Simulation summary

At the r2SCAN level, W (Im-3m) (in biaxial tension in (111), equal strains in the plane, free along its normal) shows a W–W distance for the most elongated neighbor pair under 0% biaxial strain of 2.743 Å, a W–W distance for the most elongated neighbor pair under 0.8% biaxial strain of 2.760 Å, a W–W distance for the most elongated neighbor pair under 2% biaxial strain of 2.787 Å, a W–W distance for the most elongated neighbor pair under 4% biaxial strain of 2.832 Å, a W–W distance for the most elongated neighbor pair under 6% biaxial strain of 2.879 Å and a W–W distance for the most elongated neighbor pair under 8% biaxial strain of 2.926 Å.